Simulation summary

Q: What does DFT (PBEsol) give for a W dopant on a Mn site (WMn) in Heusler SnCo<sub>2</sub>Mn (1 in 8)?
A: The substitution energy E<sub>sub</sub> is 0.84 eV.

Task: estimate the BEEF-vdW result for a (110) surface slab of Pd<sub>2</sub>Ba<sub>3</sub>Ge<sub>4</sub> (about 8 Å thick (on the ordered crystal's own axes), with Pt for the outermost Pd).
Answer: calculated band gap 0.00 eV

Q: What does hybrid DFT (HSE06) give for a Rh dopant on a Si site (RhSi) in cubic perovskite strontium metasilicate (1 in 8) (remark: doubtful: differences from other cells or methods may come from unequal k-meshes, smearings or other settings)?
A: The calculated largest gap near E<sub>F</sub> is 2.046 eV and the calculated HOMO-LUMO energy gap ΔE<sub>HL</sub> is 0.999 eV.

Q: What does hybrid DFT (HSE06) give for a neutral As vacancy in LaZrAs [P4/nmm] (24-atom cell, from the pure elements) (remark: doubtful: it includes the strain energy of another functional's geometry)?
A: The formation enthalpy is 5.17 eV.

Q: What does r2SCAN+rVV10 give for monoclinic SnMnS<sub>3</sub> [No. 11]?
A: The magnetic moment is 0.92 μ_B/atom.

Task: estimate the mBEEF result for Ta5Mo4 [I4/mmm] (remark: doubtful: it includes the strain energy of another functional's geometry).
Answer: ΔE<sub>f</sub> -0.16 eV per atom

Q: What does v2-sregTM give for Cr2Fe5 [I4/mmm]?
A: The magnetic moment is 1.55 μ_B/atom.

Q: What does PET-OMat-S (machine-learned potential) give for In4AlP4Sb [I-4m2]?
A: The elastic constant C<sub>44</sub> is 36.14 GPa, the ν (Hill average) is 0.288, the Vickers hardness H<sub>V</sub> from an empirical formula is 4.192 GPa, the longitudinal wave speed c<sub>L</sub> in a polycrystal is 4.547 km s⁻¹, the speed of sound (shear waves, polycrystal) is 2.481 km s⁻¹ and the Debye temperature (elastic) is 274.8 K.

Task: estimate the Stillinger-Weber (force field) result for orthorhombic ordered Hg<sub>0.6</sub>Zn<sub>0.4</sub>Te [No. 44].
Answer: average volume per atom 31.5 Å³ per atom

Task: estimate the hybrid DFT (HSE06) result for an As dopant on a Cr site (AsCr) in cubic trichromium silicide [No. 223] (1 in 24).
Answer: substitution energy E<sub>sub</sub> 1.43 eV

Task: estimate the hybrid DFT (HSE06) result for Si substituting for N (next to 4 In) in In4GaN5 [I-4] (1 in 15).
Answer: substitution energy E<sub>sub</sub> 3.67 eV

Q: What does mBEEF give for a Ge dopant on a Co site (GeCo) (next to 3 B) in cubic Co<sub>23</sub>B<sub>6</sub> [No. 225] (1 in 23) (remark: doubtful: it includes the strain energy of another functional's geometry)?
A: The substitution energy E<sub>sub</sub> is 0.85 eV.